Ru2Ni intermetallic (P-3m1) (+2.4% biaxial strain in the (0001) plane) was studied in TM, where its density of states N(E) averaged over approximately EF ± 0.2 eV equals 1.479 states/eV per atom, its mean magnitude of the group velocity on the Fermi surface equals 3.422 10⁵ m/s, its E(ε) − E(0) equals 26.45 meV per atom and its mean in-plane stress σ∥ (positive = tensile) equals 13.80 GPa. Sc2RuPt (P4/mmm) (+2% biaxial strain in the (100) plane) was studied in r²SCAN (remark: doubtful), where its density of states N(E) averaged over approximately EF ± 0.2 eV equals 0.217 states/eV per atom and its mean magnitude of the group velocity on the Fermi surface equals 5.610 10⁵ m/s. Within r²SCAN, Pd2InHf intermetallic (P4/mmm) is found to have a density of states N(E) averaged over approximately EF ± 0.2 eV of 0.471 states/eV per atom and a mean magnitude of the group velocity on the Fermi surface of 4.511 10⁵ m/s. Within MS-B86bl, TiSeTe (P6_3mc) is found to have a density of states N(E) averaged over approximately EF ± 0.2 eV of 0.386 states/eV per atom. WFe5 (P-62m) was studied in r²SCAN, where its density of states N(E) averaged over approximately EF ± 0.2 eV equals 1.106 states/eV per atom, its G_Hill equals 160.6 GPa, its isotropic Young's modulus in the Voigt–Reuss–Hill (VRH) scheme equals 411.8 GPa, its stiffness matrix element C11 equals 523.9 GPa, its stiffness matrix element C12 equals 247.2 GPa and its stiffness matrix element C13 equals 171.9 GPa. Within LDA, WAg8 intermetallic (I4/mmm) is found to have a density of states N(E) averaged over approximately EF ± 0.2 eV of 0.511 states/eV per atom. Within rVV10, Cd5SSe3Te (I4mm) is found to have a density of states N(E) averaged over approximately EF ± 0.2 eV of 0.254 states/eV per atom. Within HSE, TaGa2Al3 intermetallic (P-4m2) (on the lattice of HfGa2Al3) is found to have a density of states N(E) averaged over approximately EF ± 0.2 eV of 0.394 states/eV per atom. VGaO2 (vanadium gallium oxide) (R-3m) was studied in HSE (remark: doubtful: the cells may be in different spin or electronic states, so their differences needn't come from the stated change), where its density of states N(E) averaged over approximately EF ± 0.2 eV equals 0.402 states/eV per atom and its mean magnitude of the group velocity on the Fermi surface equals 4.044 10⁵ m/s. L12 ScIr3 (Pm-3m) was studied in TM, where its density of states N(E) averaged over approximately EF ± 0.2 eV equals 1.028 states/eV per atom and its mean magnitude of the group velocity on the Fermi surface equals 3.980 10⁵ m/s. ReGe (P213) (on the lattice of ReSi) was studied in LDA, where its density of states N(E) averaged over approximately EF ± 0.2 eV equals 0.636 states/eV per atom. MgHfZnGa intermetallic (Pmmm) was studied in r²SCAN, where its density of states N(E) averaged over approximately EF ± 0.2 eV equals 0.316 states/eV per atom and its mean magnitude of the group velocity on the Fermi surface equals 6.636 10⁵ m/s. Within OFR2, ScMoFe4 intermetallic (F-43m) (remark: doubtful) is found to have a density of states N(E) averaged over approximately EF ± 0.2 eV of 1.168 states/eV per atom, a degree of spin polarisation around EF of 15.18 % and a maximum local spin moment of 1.783 Bohr magnetons. Cu3Te2 (copper telluride) (P-3m1) was studied in GGA-PBEsol, where its density of states N(E) averaged over approximately EF ± 0.2 eV equals 0.329 states/eV per atom, its G_Hill equals 24.50 GPa, its isotropic Young's modulus in the Voigt–Reuss–Hill (VRH) scheme equals 66.90 GPa, its stiffness matrix element C11 equals 104.5 GPa, its stiffness matrix element C12 equals 71.99 GPa and its stiffness matrix element C13 equals 62.72 GPa. PtBiTe (platinum bismuth telluride) (Pmn2_1) (+2.4% uniaxial strain along [001], other dimensions held) was studied in MS2, where its density of states N(E) averaged over approximately EF ± 0.2 eV equals 0.540 states/eV per atom. Within rev-vdW-DF2, Sc4ZrCu intermetallic (P4/mmm) is found to have a density of states N(E) averaged over approximately EF ± 0.2 eV of 1.306 states/eV per atom.